{"compound": "SiCl2 adsorbed on Ru(0001) precovered with 1 ML H in fcc hollows", "system": "molecular adsorbate, areal density 0.99 nm⁻²", "method": "r²SCAN+rVV10", "remark": "a lower site may have been missed; a bond of the surface opens", "shortest bond from adsorbate Si to surface Ru [Å]": 2.32, "shortest bond from adsorbate Si to surface H [Å]": 1.69, "largest change in Si-Cl bond length on adsorption [Å]": -0.011}
{"compound": "amorphous In-Ga-Zn oxide (In:Ga:Zn = 1:4:1)", "system": "H atom (of a hydroxyl; nearest O at 0.994 and 1.58 Å; its O has Ga at 1.86 Å (which has 4 O), Zn at 1.93 Å (4 O)) at interstitial H (charge -1; as a hydroxyl; nearest metals Ga at 2.4 Å, Zn at 2.6 Å, In at 2.8 Å, In at 2.9 Å and Ga at 3.2 Å)", "method": "r2SCAN meta-GGA", "remark": "such values missed their lab check, which had only other elements; a learned potential made the glass; metals trap two of the electrons, and in HSE06 such forms are almost never as stable as charge +1", "quadrupole coupling C_Q of ²H [MHz]": 0.200, "field-gradient asymmetry η": 0.10}
{"compound": "*PF2 → *PF + *F on t-MoSi2(112) (tetragonal phase, Si-terminated)", "method": "rev-vdW-DF2", "P-F distance in the transition state (breaking bond) [Å]": 1.76, "magnitude of the transition state's imaginary frequency (rigid slab) [cm-1]": 115, "net Bader charge on the adsorbate in the transition state [e]": -0.49, "zero-point correction to the forward barrier [eV]": -0.03}
{"compound": "gaseous ScCl2", "system": "name: scandium dichloride", "method": "binary-encounter-Bethe (BEB) theory on Hartree-Fock orbitals with an ωB97M-V threshold", "remark": "not checked against measurements; Hartree-Fock's electronic state may differ from DFT's", "electron-impact ionization rate coefficient (Maxwellian electrons, kT = 2 eV) [m³/s]": 3.4e-16, "electron-impact ionization rate coefficient (Maxwellian electrons, kT = 3 eV) [m³/s]": 2.6e-15, "electron-impact ionization rate coefficient (Maxwellian electrons, kT = 5 eV) [m³/s]": 1.7e-14, "electron-impact ionization rate coefficient (Maxwellian electrons, kT = 10 eV) [m³/s]": 8.1e-14}